Simulation summary

AlICl6 in P21, interstitial Li, in equilibrium with the phases into which the crystal would decompose by r²SCAN+rVV10 with HSE06 band edges (remark: further charges may be stable) => energy of defect formation with the Fermi level at the gap centre 1.30 eV
Y3CuO6 in P-1, V on Cu's site, in equilibrium with the phases into which the crystal would decompose by r²SCAN with HSE06 band edges (remark: further charges may be stable) => energy of defect formation with the Fermi level at the gap centre 2.10 eV